First-principles data

Task: estimate the r²SCAN result for substitutional rhenium on the nickel site (ReNi) in L10 NiFe (with 6.25% rhenium) (remark: doubtful).
Answer: average DOS within approximately ±0.4 eV of the Fermi level 0.657 states/eV per atom, spin polarization near EF -46.30 %, total spin moment ms of the cell 53.56 μ_B and highest spin moment of any atom 2.940 μ_B

Task: estimate the PET-OMat-S (machine-learned potential) result for Sc4Pd2NiZn (R-3m).
Answer: compression modulus 97 GPa

Task: estimate the r²SCAN result for the (10-10) surface of Sc3As2S (P-3m1) (6.5 Å film).
Answer: work function φ 3.7 eV

Q: What does PET-OMat-S (machine-learned potential) give for Ir4Rh6Ni3Pt (P1)?
A: The arithmetic mean of the Voigt and Reuss shear moduli is 131.2 GPa, the Young's modulus (Voigt–Reuss–Hill average) is 337.0 GPa, the highest Gamma-point phonon wavenumber of the calculated cell is 236.5 cm-1, the ΔH_mix relative to Ir2Rh3Pt2 (C2/m) and Ir2Rh3Ni2 (C2/m) is 2.061 meV atom⁻¹, the polycrystalline Poisson's ratio ν (Hill average) is 0.284 and the polycrystalline P-wave velocity is 5.342 km s⁻¹.

Q: What does LDA give for the (110) surface of MgMnRhPt (F-43m) (8.6 Å film)?
A: The work function φ is 4.7 eV.

Task: estimate the HSE result for substitutional phosphorus on the sulfur site (PS) (next to 3 Cu and 1 Ge) in Cu2GeS3 (Imm2) (on 1 of 15 sublattice sites).
Answer: energy of substitution 1.6 eV

Task: estimate the r²SCAN result for the neutral silver vacancy (VAg) in Ag3Te (Pm-3m) (32-atom simulation cell).
Answer: average DOS within approximately ±0.4 eV of the Fermi level 0.213 states/eV per atom

Task: estimate the r²SCAN result for neutral hydrogen in an interstitial position (H_i) in V6MnCo (P4/mmm) (32-atom simulation cell).
Answer: average DOS within approximately ±0.4 eV of the Fermi level 0.804 states/eV per atom

Q: What does HSE give for IrCo2NiGa4 (R-3m)?
A: The magnetization M is 0.3 μ_B/atom.

Q: What does r²SCAN give for HfZrAsP (R3m)?
A: The E_f is -1.4 eV per atom.

Task: estimate the HSE result for substitutional vanadium on the titanium site in K2TiO3 (Cmcm) (on 1 of 6 sublattice sites).
Answer: calculated largest gap near EF 3.630 eV, calculated HOMO-LUMO gap 3.630 eV, total spin moment ms of the cell 1 μ_B and highest spin moment of any atom 0.777 μ_B

Task: estimate the r²SCAN result for the (100) facet of GdCu2Si2 (I4/mmm) (slab thickness = 7.9 Å).
Answer: magnetization M 1.5 μ_B/atom